* RbBaTaS4 (Pnma): r2SCAN+rVV10 bulk over shear modulus 2.58, longitudinal sound speed 3.24 km/s, transverse sound speed 1.64 km/s, mean sound speed 1.83 km/s, Debye temperature 177 K, minimum lattice thermal conductivity 0.38 W/(m K)
* LaPdAgAl2 (P4/nmm): DFT-r2SCAN (remark: metallic, and in good metals electrons carry most of the heat) bulk over shear modulus 3.09, longitudinal sound speed 4.41 km/s, transverse sound speed 2.10 km/s, mean sound speed 2.36 km/s, Debye temperature 256 K, minimum lattice thermal conductivity 0.64 W/(m K)
* Sr4PtAu3 (Pmm2): DFT-r2SCAN (remark: metallic, and in good metals electrons carry most of the heat) bulk over shear modulus 2.18, longitudinal sound speed 3.01 km/s, transverse sound speed 1.61 km/s, mean sound speed 1.79 km/s, Debye temperature 174 K, minimum lattice thermal conductivity 0.37 W/(m K)
* SrCa2Pd9 (R-3m): DFT-r2SCAN (remark: metallic, and in good metals electrons carry most of the heat) bulk over shear modulus 2.76, longitudinal sound speed 4.47 km/s, transverse sound speed 2.21 km/s, mean sound speed 2.48 km/s, Debye temperature 279 K, minimum lattice thermal conductivity 0.70 W/(m K)
* Nb3As (P4_2/n): DFT-r2SCAN (remark: metallic, and in good metals electrons carry most of the heat) bulk over shear modulus 2.82, longitudinal sound speed 5.78 km/s, transverse sound speed 2.83 km/s, mean sound speed 3.18 km/s, Debye temperature 366 K, minimum lattice thermal conductivity 0.95 W/(m K)
* SrNi2Al5 (Immm): DFT-r2SCAN (remark: metallic, and in good metals electrons carry most of the heat) bulk over shear modulus 1.42, longitudinal sound speed 6.32 km/s, transverse sound speed 3.81 km/s, mean sound speed 4.21 km/s, Debye temperature 484 K, minimum lattice thermal conductivity 1.2 W/(m K)
* Al3Te3I (Pnma): r2SCAN+rVV10 bulk over shear modulus 1.63, longitudinal sound speed 2.72 km/s, transverse sound speed 1.58 km/s, mean sound speed 1.75 km/s, Debye temperature 163 K, minimum lattice thermal conductivity 0.32 W/(m K)
* NiFe2V3(PO4)6 (P1): r2SCAN+U bulk over shear modulus 3.02, longitudinal sound speed 7.67 km/s, transverse sound speed 3.68 km/s, mean sound speed 4.14 km/s, Debye temperature 539 K, minimum lattice thermal conductivity 1.6 W/(m K)
* AuCrGeSe3 (Cmcm): DFT-r2SCAN bulk over shear modulus 1.82, longitudinal sound speed 3.71 km/s, transverse sound speed 2.09 km/s, mean sound speed 2.33 km/s, Debye temperature 249 K, minimum lattice thermal conductivity 0.57 W/(m K)
* Zr3IrS (Cmcm): DFT-r2SCAN (remark: metallic, and in good metals electrons carry most of the heat) bulk over shear modulus 2.13, longitudinal sound speed 5.22 km/s, transverse sound speed 2.81 km/s, mean sound speed 3.13 km/s, Debye temperature 345 K, minimum lattice thermal conductivity 0.82 W/(m K)
* calcium pyrosulfate (P-1): DFT-r2SCAN bulk over shear modulus 2.10, longitudinal sound speed 4.10 km/s, transverse sound speed 2.21 km/s, mean sound speed 2.47 km/s, Debye temperature 287 K, minimum lattice thermal conductivity 0.72 W/(m K)
* CoNi3 (Pmmm): DFT-r2SCAN (remark: metallic, and in good metals electrons carry most of the heat) bulk over shear modulus 2.14, longitudinal sound speed 6.24 km/s, transverse sound speed 3.35 km/s, mean sound speed 3.74 km/s, Debye temperature 507 K, minimum lattice thermal conductivity 1.5 W/(m K)
* Mn3Fe3Si2 (R3m): DFT-r2SCAN (remark: metallic, and in good metals electrons carry most of the heat) bulk over shear modulus 3.12, longitudinal sound speed 5.40 km/s, transverse sound speed 2.56 km/s, mean sound speed 2.88 km/s, Debye temperature 375 K, minimum lattice thermal conductivity 1.1 W/(m K)
* Cu2GeSe3 (Cmc21): DFT-r2SCAN bulk over shear modulus 2.28, longitudinal sound speed 4.35 km/s, transverse sound speed 2.29 km/s, mean sound speed 2.56 km/s, Debye temperature 274 K, minimum lattice thermal conductivity 0.64 W/(m K) [experiment: Cu2GeSe3 (Imm2): transverse speed of sound = 2.41 km/s (298 K, ultrasonic), Debye temperature = 170 K; Cu2GeSe3 (high-temperature cubic, F-43m): longitudinal speed of sound = 4.02 km/s (polycrystal, ultrasonic)]
* La2BiRhO6 (P21/c): DFT-r2SCAN bulk over shear modulus 3.34, longitudinal sound speed 5.28 km/s, transverse sound speed 2.44 km/s, mean sound speed 2.75 km/s, Debye temperature 337 K, minimum lattice thermal conductivity 0.96 W/(m K)
* ScGaS2 (P6_3/mmc): DFT-r2SCAN bulk over shear modulus 1.66, longitudinal sound speed 5.11 km/s, transverse sound speed 2.96 km/s, mean sound speed 3.28 km/s, Debye temperature 354 K, minimum lattice thermal conductivity 0.81 W/(m K)
* C13H13N3OS (P21): r2SCAN+rVV10 bulk over shear modulus 3.27, longitudinal sound speed 4.03 km/s, transverse sound speed 1.88 km/s, mean sound speed 2.11 km/s, Debye temperature 300 K, minimum lattice thermal conductivity 0.98 W/(m K)
* ordered Mg0.2Cd0.8O (I4/mmm): DFT-r2SCAN bulk over shear modulus 2.53, longitudinal sound speed 5.56 km/s, transverse sound speed 2.83 km/s, mean sound speed 3.17 km/s, Debye temperature 407 K, minimum lattice thermal conductivity 1.2 W/(m K)
* Ta3Cu2N (P4_132): DFT-r2SCAN (remark: metallic, and in good metals electrons carry most of the heat) bulk over shear modulus 2.01, longitudinal sound speed 5.30 km/s, transverse sound speed 2.90 km/s, mean sound speed 3.23 km/s, Debye temperature 404 K, minimum lattice thermal conductivity 1.1 W/(m K)
* SrIrPtAl2 (P4/nmm): DFT-r2SCAN (remark: metallic, and in good metals electrons carry most of the heat) bulk over shear modulus 2.49, longitudinal sound speed 4.31 km/s, transverse sound speed 2.20 km/s, mean sound speed 2.47 km/s, Debye temperature 274 K, minimum lattice thermal conductivity 0.67 W/(m K)
* YbRh2Ge2 (I4/mmm): DFT-r2SCAN (remark: metallic, and in good metals electrons carry most of the heat) bulk over shear modulus 1.92, longitudinal sound speed 4.65 km/s, transverse sound speed 2.58 km/s, mean sound speed 2.87 km/s, Debye temperature 329 K, minimum lattice thermal conductivity 0.81 W/(m K)
* KPd2O3 (R-3m): DFT-r2SCAN bulk over shear modulus 2.28, longitudinal sound speed 4.72 km/s, transverse sound speed 2.48 km/s, mean sound speed 2.78 km/s, Debye temperature 324 K, minimum lattice thermal conductivity 0.83 W/(m K)
* Ba3Pd2Bi7 (Cmmm): r2SCAN+rVV10 (remark: metallic, and in good metals electrons carry most of the heat) bulk over shear modulus 3.32, longitudinal sound speed 2.76 km/s, transverse sound speed 1.28 km/s, mean sound speed 1.44 km/s, Debye temperature 136 K, minimum lattice thermal conductivity 0.30 W/(m K)
* ScCoSi3 (Cmmm): DFT-r2SCAN (remark: metallic, and in good metals electrons carry most of the heat) bulk over shear modulus 1.74, longitudinal sound speed 7.68 km/s, transverse sound speed 4.38 km/s, mean sound speed 4.86 km/s, Debye temperature 586 K, minimum lattice thermal conductivity 1.5 W/(m K)